First-principles data

BH₃/TiN(100), clean surface, non-dissociative adsorption, θ = 0.86 nm⁻² by rev-vdW-DF2 → shortest bond from adsorbate B to surface N 1.54 Å